* Na2AcIO6 (P2_1/c): r2SCAN meta-GGA effective mass of holes along c* 1.8 m_e, effective mass of holes in the b direction 5.5 m_e, m_h* (∥ a) 6.9 m_e
* Na2LiIrO4 (P2/m): r2SCAN meta-GGA effective hole mass m_h parallel to [10−1] 2.1 m_e, effective mass of holes in the b direction 2.9 m_e, hole effective mass along a direction 2° from [101] 3.4 m_e